DFT results

| Crystal | Space group | Case | Functional | Remark | Result |
|---|---|---|---|---|---|
| amorphous multicomponent oxide with In, Ga and Zn cations in a mole ratio of 1:1:2 | - | O atom (bonded to 1 In, 1 Ga and 1 Zn; 3.55 Å from the defect) at an O vacancy holding one H (charge +1; as H on metal; the missing O was bonded to 1 In, 1 Ga and 2 Zn; nearest metals Ga at 1.8 Å, Zn at 2.2 Å, In at 2.5 Å, Zn at 2.9 Å and Ga at 3.2 Å) | LAK on r2SCAN geometries | such values missed their lab check; a learned potential made the glass | ¹⁷O NMR quadrupolar coupling parameter C_Q 4.33 MHz |
| β-Si₃N₄(0001) surface with 6.0 NH₂ groups and 6.0 NH groups per nm² | - | etch step (*N)2(*NH)SiCl + HF(g) → (*N)2SiClF···*NH2 (HF adding across the Si-N back bond (to *NH)), 1.50 nm² cell | HSE06-D3(BJ)//r2SCAN+rVV10 with a ωB97M-V cluster correction | r2SCAN+rVV10 missed its lab check on barriers; a higher saddle may lie on the way | activation barrier relative to the adsorbed reactants 1.71 eV |
| amorphous In-Ga-Zn oxide (In:Ga:Zn = 3:2:1) | - | O atom (bonded to 1 In and 2 Ga; 3.25 Å from the defect) at an O vacancy (charge 0; the missing O was bonded to 1 In and 2 Ga; nearest metals Ga at 1.5 Å, In at 1.9 Å, Ga at 2.2 Å, Ga at 3.4 Å and Ga at 3.5 Å) | LAK on r2SCAN geometries | such values missed their lab check; a learned potential made the glass | ¹⁷O NMR quadrupolar coupling parameter C_Q 4.75 MHz |
| bare Mo(110) | - | band of the rock of NH2 bonded to Mo and N (mixed with the twist of NH2 bonded to Mo and N; bend of NH bonded to two Mo and N; one mode per cell) at the reacting site after the step N2H4 → NHNH2* + H* (N2H4 dissociates at a bond to H), 1.1 nm² cell | r2SCAN+rVV10 | not checked against measurements; the product may have lower forms | per-cell infrared absorption intensity for light polarized normal to the surface 0.1 km/mol |
| amorphous In-Ga-Zn oxide (In:Ga:Zn = 2:1:2) | - | O atom (bonded to 2 In and 1 Ga; 3.39 Å from the defect) at an O vacancy holding two H (charge +2; as one H on metal and a hydroxyl; the missing O was bonded to 1 In, 1 Ga and 1 Zn; nearest metals Ga at 1.7 Å, In at 2.3 Å, Zn at 2.4 Å, In at 3.3 Å and Zn at 3.4 Å) | r²SCAN | not checked against measurements; a learned potential made the glass; without the cell's charged background, about 0.2 eV higher per unit of positive charge; with the core hole its sign may differ | initial-state O 1s core-level binding energy shift relative to the O average in the defect-free film 0.73 eV; initial-state chemical shift of the O 1s XPS binding energy from the same atom's defect-free value 0.39 eV |
| (112) symmetric tilt grain boundary about the [11̄0] axis in θ-CuAl₂, with Sn replacing Al | - | 1.21 solute atoms per nm² | r²SCAN | may include another fault beside the boundary; a lower structure may exist | nearest-neighbour Sn–Cu spacing (minimum) 2.57 Å; nearest-neighbour Sn–Al spacing (minimum) 2.75 Å; expansion normal to the boundary relative to the clean boundary 0.08 Å |
| wurtzite AlN | P63mc | Ge on Al's site next to Li on Al's site, charge +1, spin 1, about C1 symmetry, nucleus: Ge with 4 N at 1.82 to 1.89 Å, part of the defect, 5.01 Å from the atom with the most spin | HSE06 | the ground state is unsure; the isotropic part lacks core polarization | smallest-magnitude principal value of the ⁷³Ge hyperfine tensor 0.28 MHz; ⁷³Ge A-tensor principal component (second largest in magnitude) 0.36 MHz; largest-magnitude principal value of the ⁷³Ge hyperfine tensor 0.41 MHz |
| N_O defect in a-Ga-Zn-O (Ga/Zn = 5/1) | - | at an O site originally bonded to Ga at 1.84 Å, Ga at 1.86 Å, Ga at 2.01 Å | HSE06 (relaxed in HSE06) | a learned potential made the glass; not checked against measurements, and a related check on crystals missed; one site in one model; may include the glass's own relaxation; includes a lasting rearrangement of the glass | (+/0) thermodynamic transition level below the conduction band edge 1.98 eV; (+/−) thermodynamic transition level above the valence band edge 2.00 eV; (+/0) thermodynamic transition level above the valence band edge 1.62 eV |
| MoF₅* dissociation into MoF₄* and F* on Si-terminated Mo₃Si(110) with 14.8 preadsorbed H atoms per nm² | - | 1.35 nm² cell | optB88-vdW//rev-vdW-DF2 | the same calculation in rev-vdW-DF2 missed its lab check on clean surfaces' barriers; the layer rearranges into a higher form than its reference, and a lower one may exist; further bonds break past the saddle | ETS relative to the gas-phase reactant -2.14 eV; transition-state destabilization relative to the clean surface, both energies referenced to the gas (positive = less stable) 0.56 eV |
| polar Pca2₁ HfO₂ containing Er on 6.25% of cation sites together with compensating O-site vacancies on 1.56% of O sites | - | (001) film at -2% biaxial strain, one quasi-random Hf30Er2O63 cell, uniform polarization reversal through the tetragonal structure | LDA | the same calculation in r2SCAN+rVV10 missed its lab check; real films switch at far lower fields | forward-switching intrinsic Ec, from the steepest gradient of the energy–polarization path 13.6 MV/cm; Ec,int from the path's maximum slope, backward direction 10.8 MV/cm |
| bare tetragonal SrTiO3(001), TiO2-ended | - | ordered monolayer of the phosphonic acid C4H11O3P (R-PO(OH)2 → RPO3H* + H*, R = butyl, H* on a surface anion), 3.3 molecules per nm², 1 per cell | rev-vdW-DF2 | this kind of calculation missed its lab check | film thickness from the topmost atom of the uncoated substrate to the topmost atom of the monolayer, ignoring hydrogen 5.6 Å |
| Pt(001)/P4mm-BaTiO₃(001)/Pt(001) junction in short circuit | - | 17 cation planes thick, ending in BaO, fcc Pt strained to fit the film, abrupt single-domain model, with Pb in place of all the outermost cations at its top interface, polarized away from the top interface | PBEsol on r2SCAN+rVV10 geometries | not checked against measurements | Δ(E_CBM − EF) at the top interface relative to the stoichiometric termination 0.21 eV |
| reaction Rh(cod)(Cp)* + O* → Rh(cod)* + cyclo[CH(O)CHCHCHCH]* on Rh(211) | - | cod: 1,5-cyclooctadiene | r2SCAN+rVV10//rev-vdW-DF2 | this method puts whole depositions too far uphill; an adsorbate's ring lies on the surface, and has nearly left its metal; the slab's lower magnetic state isn't used | reaction energy E_rxn, non-interacting separate adsorbates -0.71 eV |
| low-cristobalite SiO₂ (101) facet terminated by single silanols at 4.9/nm² | - | O atom (in C9H22O4V; bonded to C and V; one of 3 alike) of the adsorbed product of the step O-H* + VO(OiPr)3 → O-V(OH)(OiPr)3*, coverage 0.61 per nm² | r2SCAN+rVV10 | the product may have lower forms | d(O–C) 1.44 Å; d(O–V) 1.74 Å; height above the topmost non-hydrogen atom of the adsorbate-free surface 2.1 Å |
| product complex in the Ga(C₂H₄)(C₂H₅)₂ + NH₃ abstraction channel of the gas-phase Ga(C₂H₅)₃ + NH₂ reaction | - | doublet | PBE0-D3(BJ)//ωB97X-D3(BJ) | not checked against measurements | H(298 K) − ΣH(free reactants, 298 K) -130.4 kJ mol⁻¹ |
| I adatom on the Ru(0001) surface with an initial F areal density of 11.8 nm⁻² | - | 1.02 nm² cell | RPBE//rev-vdW-DF2 | the same calculation in rev-vdW-DF2 missed its lab check on clean surfaces | adsorption energy E_ads (negative = bound) -1.49 eV; change in adsorption energy relative to the clean surface (positive = weaker binding) 1.48 eV |